We ran LAK on r2SCAN geometries on 4H-SiC (P63mc) with V on 2.78% of the C sites (1.3×10²¹ cm⁻³) (periodic array of neutral dopants, site beside 4 Si (hexagonal), at the undoped r2SCAN lattice, site symmetry m, no spin-orbit coupling) (remark: not checked against measurements; another form is close in energy, and other methods may prefer it) and found that its mean energy of the minority-spin V d level in the conduction band relative to the VBM is 3.86 eV, its bottom of the V d level in the conduction band in the minority-spin channel, referenced to the valence band maximum is 3.15 eV, its top of the minority-spin-channel V d band inside the conduction band, referenced to the VBM is 4.90 eV, its electron filling of the minority-spin vanadium d level within the conduction band is 0.0 % and its share on V of the minority-spin V d level in the conduction band is 43 %.

We ran TASK on r2SCAN geometries on InGaZnO4 (space group R3m) doped with 1.4×10²¹ cm⁻³ V on 11.1% of the Zn sites (crystal with Ga and Zn in separate layers, periodic array of neutral dopants, at the undoped r2SCAN lattice, no spin-orbit coupling) (remark: not checked against measurements) and found that its mean energy of the minority-spin V d level in the conduction band relative to the VBM is 6.01 eV, its bottom of the V d level in the conduction band in the minority-spin channel, referenced to the valence band maximum is 5.80 eV, its top of the minority-spin-channel V d band inside the conduction band, referenced to the VBM is 6.31 eV, its electron filling of the minority-spin vanadium d level within the conduction band is 0.0 % and its share on V of the minority-spin V d level in the conduction band is 66 %.